Calculated properties

crystal	system	theory	remark	Hf–O distance (attacked atom to leaving atom) [Å]	r(Hf_attacked–O_molecule) [Å]	separation between the incoming molecule's O and the transferred H [Å]	distance between the leaving-group oxygen and the transferring hydrogen [Å]
a-HfSiO4	reaction Hf-O + CH3OH → Hf-OCH3 + H-O of one molecule with one Hf-O bond, at one 2 Å bond picked for a low transition state, with the attacked Hf bonded to 6 O, and the leaving O to 1 Si and 1 Hf at an angle of 164° to the bond, in the product	r²SCAN+rVV10	a learned potential made the glass; other bonds change too	2.51	2.10	2.58	0.98